Computed values

* lithium magnesium osmium hydride (LiMg4Os2H13) in P63/mmc, hexagonal: GW (G0W0 from r2SCAN) computed E_g^dir 5.12 eV, quasi-particle pole strength at the valence band top 0.78, CBM quasiparticle weight Z 0.82, computed SOC-corrected band gap 4.97 eV, computed direct band gap with SOC 4.99 eV
* lithium americium chloride (LiAmCl4) in I41/a, tetragonal: r²SCAN computed E_g^dir 0.62 eV, computed SOC-corrected band gap 0.32 eV
* LiB2AsO6 in R-3: r²SCAN computed E_g^dir 4.69 eV
* lead thorium telluride (PbThTe3) in P21/m, monoclinic: HSE06 computed E_g^dir 1.14 eV, computed SOC-corrected band gap 0.84 eV, computed direct band gap with SOC 0.98 eV